Computed values

Within HSE06 hybrid DFT, interstitial O in wurtzite ZnO (P63mc) (charge +1, spin 1/2, about C1 symmetry, nucleus: Zn with 4 O at 1.97 to 1.98 Å, 2.92 Å from the atom with the most spin) (remark: the isotropic part lacks core polarization) is found to have a ⁶⁷Zn isotropic hyperfine interaction A_iso of -1.23 MHz and a ⁶⁷Zn dipolar hyperfine coupling T (A∥ = a_iso + 2T) of 0.22 MHz.